r²SCAN+rVV10 run on PbHfO4 in Cmmm finished: theoretical energy gap = 1.48 eV
DFT-HSE06 run on NdYBI8 in C2 (remark: 4f levels left out) finished: theoretical energy gap = 3.42 eV
DFT-HSE06 run on AlTlZn7Ge7As16 in P-4 finished: theoretical energy gap = 0.61 eV
r²SCAN+rVV10 run on B5AsP4 in I-4m2 finished: theoretical energy gap = 1.19 eV
DFT-HSE06 run on MoBi15Sb16Te48 in Cm finished: theoretical energy gap = 0.61 eV
DFT-r2SCAN run on KSiAsTe in P21/c finished: theoretical energy gap = 1.88 eV
DFT-HSE06 run on Ge2TeSe in R3m finished: theoretical energy gap = 0.37 eV
r²SCAN+rVV10 run on cadmium zinc beryllium telluride (CdZnBe2Te4) in Pc finished: theoretical energy gap = 2.29 eV
DFT-r2SCAN run on niobium gallium carbide (Nb9Ga4C8) in R-3m finished: theoretical energy gap = 0.00 eV
revTPSS run on intermetallic BaPt4 in R-3m finished: theoretical energy gap = 0.00 eV
r²SCANh run on calcium yttrium oxide (Ca9Y2O12) in C2/m finished: theoretical energy gap = 5.03 eV
DFT-r2SCAN run on TiV2Mn2Co in P-3m1 finished: theoretical energy gap = 0.00 eV
HSE06 with spin-orbit coupling run on silver tantalum sulfide (AgTaS3) in Cmcm finished: theoretical energy gap = 0.41 eV
DFT-HSE06 run on potassium barium iron sulfide (KBa15Fe8S32) in Cm finished: theoretical energy gap = 0.00 eV
DFT-HSE06 run on BeMg11B18O39 in P3m1 finished: theoretical energy gap = 6.81 eV
DFT-HSE06 run on inverse spinel Fe2MgO4 in P4_122 finished: theoretical energy gap = 3.36 eV